DFT results

With PBEsol, we obtain for InAlSb2 [#156] (-0.75% uniaxial strain parallel to [11-20]) a calculated bandgap energy of 0.38 eV.